First-principles data

HSE06 hybrid DFT predicts that an N vacancy near the interface of SiO2 on Si3N4 (model 2) (d = 2.2 Å from interface 2 into a-Si₃N₄, local coordination 3 × Si) (remark: one site in one model; this method missed its lab check) has an isotropic Si-29 hyperfine coupling of the atom with the most spin (charge state 0) of -668.7 MHz. HSE06 hybrid DFT gives V_O near the a-La₂O₃/a-SiO₂ interface (d = 1.6 Å from interface 1 into a-SiO₂, local coordination 2 × Si) (remark: one site in one model; this method missed its lab check) an isotropic Si-29 hyperfine coupling of the atom with the most spin (charge state +1) of -952.6 MHz.